{"compound": "tetragonal intermetallic ScMgZrZn", "space_group": "P4mm", "method": "DFT (r2SCAN)", "field gradient Vzz (Sc) [×10²¹ V/m²]": -0.60, "field gradient's asymmetry (Sc)": 0.00, "quadrupole coupling size (Sc) [MHz]": 3.21, "highest NQR line (Sc) [MHz]": 0.688, "field gradient Vzz (Mg) [×10²¹ V/m²]": 0.04, "field gradient's asymmetry (Mg)": 0.00}
{"compound": "Fr2UCl6", "space_group": "P-3m1", "method": "r2SCAN+U", "field gradient Vzz (Fr) [×10²¹ V/m²]": 0.016, "field gradient's asymmetry (Fr)": 0.00, "field gradient Vzz (Cl) [×10²¹ V/m²]": 3.62, "field gradient's asymmetry (Cl)": 0.27, "quadrupole coupling size (Cl) [MHz]": 7.16, "highest NQR line (Cl) [MHz]": 3.62}